First-principles data

| compound | symmetry | system | functional | remark | enthalpy of formation [eV per atom] |
|---|---|---|---|---|---|
| 1T-vanadium ditelluride | - | nanosheet, 1 layer | r²SCAN+rVV10 | doubtful: it includes the strain energy of another functional's geometry | -0.35 |
| monoclinic HfZr2TiSi4 | Pm, No. 6 | - | LAK | doubtful: it includes the strain energy of another functional's geometry | -0.81 |